{"formula": "InGa2Sb3", "sg": "Cmc2_1", "xc": "B1WC", "calculated band gap [eV]": 0.38}
{"formula": "La2Ge2Se", "sg": "R-3m", "xc": "DFT-LDA", "density of states within about 0.2 eV of the Fermi level [states/eV per atom]": 0.359}
{"formula": "As4Te3", "sg": "R-3m", "xc": "r2SCAN meta-GGA", "remark": "without LO-TO splitting", "highest zone-center phonon [cm-1]": 238}
{"formula": "Sn2Se3", "sg": "P-3m1", "xc": "r2SCAN+rVV10", "lowest optical phonon at the zone centre (negative if imaginary) [cm⁻¹]": 29.86}